We ran r²SCAN+U on Y8Cu4MnFe3O20 in Pm and found that its volume is 14 Å^3/atom. When RuV$_2$O$_7$ in C2/m is calculated with r²SCAN+rVV10, the volume is 14 Å^3/atom. When YZn$_4$Ge$_2$ in Pnma is calculated with DFT-r2SCAN, the volume is 18 Å^3/atom. When BaMoAgP$_3$ in Pc is calculated with DFT-r2SCAN, the volume is 21 Å^3/atom. When InTa$_2$N$_2$ in P3m1 is calculated with DFT-r2SCAN, the volume is 14 Å^3/atom. We ran r²SCAN+rVV10 on CeScCdH7 in C2/m and found that its volume is 10 Å^3/atom. We ran r²SCAN+rVV10 on BeSiSb2 in I-42d and found that its volume is 24 Å^3/atom. When Al$_3$Si$_4$Sb$_3$ in Pm is calculated with r²SCAN+rVV10, the volume is 25 Å^3/atom. When Cr$_4$Zr$_3$Se$_{12}$ in P$\bar{3}$m1 is calculated with r²SCAN+rVV10, the volume is 23 Å^3/atom. When CoMn$_2$O$_5$ in P$\bar{1}$ is calculated with r²SCAN+U, the volume is 10 Å^3/atom. We ran r²SCAN+rVV10 on AgRuS$_3$ in R$\bar{3}$c and found that its volume is 17 Å^3/atom. We ran DFT-r2SCAN on Ca$_3$CrO$_4$ in Pmmm and found that its volume is 13 Å^3/atom.